DFT results

In2 Pb2 Po2 S3 (space group No. 164), +2.4% biaxial strain in the (0001) plane, other dimensions held | optB88-vdW | theoretical band gap: 0.00 eV
Ba5B3O9F (space group Cm) | SevenNet-l3i5+D3(BJ) (machine-learned potential) (remark: without LO-TO splitting) | highest Γ-point phonon frequency: 1218 cm^-1
rock salt YN, +1.5% uniaxial strain along [001] | PBEsol | strain energy Es: 2.932 meV atom⁻¹ | uniaxial normal stress (compression negative): 4.348 GPa
C14H24Si2 (space group C2/m) | HISS | theoretical band gap: 6.09 eV
Ba2 Hf1 O1 S3 (space group No. 71), -1% biaxial strain in the (001) plane | MN15-L | theoretical band gap: 2.12 eV
La2MnCuSi4 (space group Amm2) | MACE-MPA-0 (machine-learned potential) | enthalpy of formation: -0.61 eV per atom
ordered Hf0.25Zr0.5Ti0.25N (space group No. 69) | HSEsol (remark: doubtful: it includes the strain energy of another functional's geometry) | relative energy vs. Pmmm ordering: -9.309 meV atom⁻¹
ordered GaP0.5As0.5 (space group No. 156), on the lattice of In2PAs | r2SCAN (remark: without LO-TO splitting) | highest Γ-point phonon frequency: 288 cm^-1
Al1 As1 Ga6 Sb6 (space group No. 160) | PET-OMAD-S (machine-learned potential) | enthalpy of formation: -0.14 eV per atom
Cu8 V1 (space group No. 139) | r²SCAN+D3(BJ) (remark: not the ground state) | average DOS within approximately ±0.2 eV of the Fermi level: 0.475 states/eV per atom | spin polarisation in the vicinity of the Fermi level: 22.13 % | maximum site-projected spin moment: 2.071 μB
C3 Ge6 Si5 (space group No. 8), +1% uniaxial strain along [001] | GFN1-xTB (tight binding) | average DOS within approximately ±0.4 eV of the Fermi level: 0.092 states/eV per atom
Ga2S2Te (space group I41md), +0.5% uniaxial strain along [100] | PBEsol | average volume per atom: 25.2 Å^3/atom